Simulation summary

crystal & space group & functional & remark & energy of mixing from In2Ga2N3As and In2Al2N3As in the Cm structure [meV/atom] \\
\hline
monoclinic In$_2$AlGaN$_3$As & Cm & r2SCAN & doubtful: the cell and its end members may not have kept one structure & 1.347 \\